[r2SCAN+D4] Hg₃SO₄ (#12): density = 7.78 g/cc, decomposition energy ΔE_d (compound minus competing phases) = 42 meV atom⁻¹
[PBE] Nb2Bi (I4/mmm): density = 10.61 g/cc, decomposition energy ΔE_d (compound minus competing phases) = 193 meV atom⁻¹, cohesive energy = 5.31 eV/atom, total density of states (TDOS) at E_F = 1.03 per eV per atom
[PBE] AlOI (#29): density = 3.75 g/cc, decomposition energy ΔE_d (compound minus competing phases) = 58 meV atom⁻¹, cohesive energy = 4.52 eV/atom
[r2SCAN+rVV10] Bi3O3(OH)S (P21/m): density = 8.78 g/cc, decomposition energy ΔE_d (compound minus competing phases) = 5 meV atom⁻¹, cohesive energy = 3.88 eV/atom
[r2SCAN] Tl2PbHfSe4 (C2/c): density = 8.04 g/cc, decomposition energy ΔE_d (compound minus competing phases) = -10 meV atom⁻¹, cohesive energy = 3.89 eV/atom
[r2SCAN] HfRbTe₃ (#194): density = 5.93 g/cc, decomposition energy ΔE_d (compound minus competing phases) = 56 meV atom⁻¹, cohesive energy = 3.75 eV/atom, total density of states (TDOS) at E_F = 0.74 per eV per atom
[r2SCAN] CaFeO3 (Pnma): density = 4.53 g/cc, decomposition energy ΔE_d (compound minus competing phases) = -31 meV atom⁻¹, cohesive energy = 5.33 eV/atom, total density of states (TDOS) at E_F = 0.06 per eV per atom
[r2SCAN+rVV10] PtLi₂S₃ (#162): density = 5.25 g/cc, cohesive energy = 4.03 eV/atom
[r2SCAN] Rb2ThUO6 (P4/mmm): density = 6.99 g/cc, decomposition energy ΔE_d (compound minus competing phases) = 119 meV atom⁻¹, cohesive energy = 6.12 eV/atom
[PBE] Na₂GeO₃ (#36): density = 3.19 g/cc, decomposition energy ΔE_d (compound minus competing phases) = -61 meV atom⁻¹, cohesive energy = 4.32 eV/atom; vs measured: density = 3.31 g/cm³ (295 K)
[r2SCAN+rVV10] V₃CrO₄ (#42): density = 5.72 g/cc, decomposition energy ΔE_d (compound minus competing phases) = 151 meV atom⁻¹, cohesive energy = 5.86 eV/atom
[r2SCAN+rVV10] ZnSr₂Sb₂ (#72): density = 5.11 g/cc, cohesive energy = 3.25 eV/atom
[PBE] Ni₃MgB₂ (#180): density = 6.10 g/cc, decomposition energy ΔE_d (compound minus competing phases) = -102 meV atom⁻¹, cohesive energy = 5.10 eV/atom, total density of states (TDOS) at E_F = 0.26 per eV per atom
[r2SCAN+U] delafossite PdCoO₂: density = 7.99 g/cc, decomposition energy ΔE_d (compound minus competing phases) = -17 meV atom⁻¹, total density of states (TDOS) at E_F = 0.12 per eV per atom
[r2SCAN] TlPtO3 (Fd-3m): density = 11.11 g/cc, decomposition energy ΔE_d (compound minus competing phases) = 139 meV atom⁻¹, cohesive energy = 3.94 eV/atom
[PBE] CuNi₇ (#187): density = 8.93 g/cc, decomposition energy ΔE_d (compound minus competing phases) = 38 meV atom⁻¹, cohesive energy = 4.57 eV/atom, total density of states (TDOS) at E_F = 1.57 per eV per atom